Compound	Symmetry	Theory	Result
Al₆Y₂La	P6/mmm	r2SCAN	5d orbital population per La atom (occupied states) 2.6; occupied La 5d band centre relative to E_F -2.03 eV; 4f orbital population per La atom (occupied states) 0.1; occupied La 4f band centre relative to E_F -1.58 eV; 4d orbital population per Y atom (occupied states) 2.2; occupied Y 4d band centre relative to E_F -1.94 eV
Cr₂AsP	Pmmn	r2SCAN	3p orbital population per P atom (occupied states) 3.9; occupied P 3p band centre relative to E_F -4.08 eV
AlMgSr₂	P4/mmm	r2SCAN	ε_2^inter(3 eV) 4.9; ε_2^inter(5 eV) 2.7
BaLi₂SiS₄	I4̄2m	r2SCAN	magnitude of the Ba quadrupole coupling constant 13.5 MHz; highest-frequency Ba NQR line 6.77 MHz; V_zz at the Si nucleus 0.028 ×10²¹ V/m²; EFG asymmetry parameter η at the Si site 0.00; V_zz at the S nucleus 10.4 ×10²¹ V/m²; EFG asymmetry parameter η at the S site 0.08
GaPb₂CsF₈	P1̄	r2SCAN + SOC	VB spin splitting 0.00 meV; valence-band spin-splitting constant 0.00 eV Å; spin splitting of the conduction band 0.00 meV; conduction-band spin-splitting coefficient α 0.00 eV Å
CoLiFr₂F₆	C2/m	r2SCAN+U shifted to the HSE06 gap	n (λ = 589 nm, E at 28° to c) 1.59; refractive index at 589 nm for light polarized along b 1.60; index of refraction at 589 nm along a principal axis tilted 47° from a 1.62
ZnMnWO6	P42nm	HSE06	calculated VBM–CBM gap 2.52 eV
CrAlLa₃S₇	P6₃	r2SCAN	average volume of lanthanum atoms by Bader partitioning 20.9 Å³; average volume of aluminum atoms by Bader partitioning 4.9 Å³; average volume of chromium atoms by Bader partitioning 10.7 Å³; average volume of sulfur atoms by Bader partitioning 28.0 Å³
Ag₂BaGeTe₄	I222	r2SCAN+rVV10	4p orbital population per Ge atom (occupied states) 2.5; 5s orbital population per Te atom (occupied states) 1.8; occupied Te 5s band centre relative to E_F -11.53 eV; 5p orbital population per Te atom (occupied states) 4.7; occupied Te 5p band centre relative to E_F -2.99 eV
CrZnO₃	C2/c	r2SCAN+U	out-of-plane hole effective mass (⊥ ab) 1.1 m0; effective hole mass parallel to a 7.9 m0; m*_h,b 17 m0
CuC₁₀N₂H₆I₄Cl₂	P1̄	r2SCAN+rVV10	heat of formation 0.02 eV per atom
Al₂In₂Sr	I4/mmm	r2SCAN	V_zz at the Sr nucleus 1.72 ×10²¹ V/m²; EFG asymmetry parameter η at the Sr site 0.00; magnitude of the Sr quadrupole coupling constant 12.7 MHz; highest-frequency Sr NQR line 2.11 MHz; V_zz at the In nucleus -10.1 ×10²¹ V/m²; EFG asymmetry parameter η at the In site 0.00
anosovite-type tantalum(V) nitride	-	r2SCAN	bulk modulus 260 GPa
Cr₄Si₄O₁₃	P1̄	r2SCAN+U	average volume of chromium atoms by Bader partitioning 9.7 Å³; average volume of silicon atoms by Bader partitioning 2.8 Å³; average volume of oxygen atoms by Bader partitioning 14.1 Å³
Al₃CuZr₂	R3̄m	r2SCAN	heat of formation -0.57 eV per atom
AlMnEu₃S₇	P6₃	r2SCAN	3p orbital population per S atom (occupied states) 4.7; occupied S 3p band centre relative to E_F -2.58 eV